DFT results

Crystal; Space group; Functional; Remark; Calculated energy gap [eV]
Sc3InO6; Ibca; HSE; -; 5.01
Mn8CoNiPt6; P42/mcm; r²SCAN; -; 0.00
cubic LaCu3Ga2Rh2O12; Pn-3, cubic; HSE; -; 1.24
BiAlO3; R-3; DD-RSH-CAM with spin-orbit coupling; -; 5.17
monoclinic NaMgZnBeScSe5; Pm, monoclinic; HSEsol; -; 1.88
trigonal Li2ZnZr2N4; P3m1, trigonal; HSE; -; 1.77
triclinic Ca23ZrW7PoO48; P-1, triclinic; r2SCANh; -; 2.10
monoclinic Bi23MoSbAs7Se24; Cm, monoclinic; HSE; -; 0.47
orthorhombic KSiTe2; Fmm2, orthorhombic; HSE; -; 2.07
triclinic Sr3Ge7Si5O27; P1, triclinic; HSE; -; 5.63
rhombohedral Pb3As2S8; R-3c, rhombohedral; HSE06 with spin-orbit coupling; -; 2.17
In4AsP3; P-43m; HSE; -; 1.15
Ca2SiS4; Pnma; DD-r2SCANH; -; 5.19
orthorhombic Bi2BeV2O9; Cmc2_1, orthorhombic; HSE; -; 2.05
K2Zn7Sn2As8; P42/nmc; HSE; -; 0.44
orthorhombic Al5O6(AsO4); Pmn2_1, orthorhombic; G0W0 with spin-orbit coupling; -; 7.40
tetragonal Mg4VS5; I4/m, tetragonal; r2SCAN+rVV10; -; 1.88
spinel dilithium molybdate; -; DD-r2SCANH with spin-orbit coupling; -; 6.98
tetragonal Mg5Pt6Hg; P4/mmm, tetragonal; r²SCAN; -; 0.00
monoclinic Sr2SiAs2TeO12; C2/m, monoclinic; HSE; -; 5.16
orthorhombic NiCuGe2; Pmma, orthorhombic; r²SCAN; -; 0.00
Mg2CdBeS4; Pmn21; HSE; -; 3.97
spinel Y2ZnSe4; -; G0W0 with spin-orbit coupling; -; 1.47
tetragonal GaAlSb2; P-4m2, tetragonal; HSE; -; 1.40
rhombohedral La7IrO12; R-3, rhombohedral; HSE; -; 4.18
tetragonal Sr3Ge4Se; I4/mcm, tetragonal; HSE; -; 0.94
rhombohedral AgMn12Se12At; R3, rhombohedral; HSE; -; 2.77
HfTa2O7; Pnma; HSE; -; 4.76
K2MgSe2; Ibam; HSE; -; 3.41
tetragonal LaTmO2Te; I4mm, tetragonal; r²SCAN; 4f levels left out; 1.92
monoclinic GdRuO4; C2/c, monoclinic; r²SCAN; -; 0.89
rhombohedral Hg3Si4O8; R-3m, rhombohedral; HSE; -; 0.95